Simulation summary

Compound, Case, Theory, Remark, Result
the reaction Ru(PF3)* → Ru* + PF3* on Ru(0001) precovered with 9.8 O per nm², 1.02 nm² cell, r2SCAN+rVV10//rev-vdW-DF2, "this method puts whole depositions too far uphill; the layer rearranges into a higher form than its reference, and a lower one may exist", energy of reaction with all species adsorbed separately 0.01 eV
CC(C)O(ads) → CCO(ads) + C(ads) on Mo(321), -, RPBE//rev-vdW-DF2, not checked against measurements, energy of reaction with all species adsorbed separately -0.34 eV
amorphous SiO₂ surface with an OH density of 4.1 nm⁻², "reaction [C2H2N3]* + Ru(tmm)(CO)3 → [C2H2N3]Ru(tmm)(CO)2* + CO (Ru(tmm)(CO)3 = tricarbonyl(trimethylenemethane)ruthenium) at a full inhibitor layer of 1,2,4-triazole (bound by triazole + OH* → C2H2N3* + H2O; 3.4 per nm²), less one molecule per cell,, cell footprint 1.45 nm²", HSE06-D3(BJ)//r2SCAN+rVV10, not checked against measurements; one patch of a glass that a learned potential made; the slab has a lower form, energy of the adsorbed products relative to the separated reactants 0.31 eV; energy of the separated products relative to the separated reactants 0.51 eV
NHNH(ads) → 2 NH(ads) on Rh(211), -, rev-vdW-DF2, not checked against measurements, energy of reaction with all species adsorbed separately -1.07 eV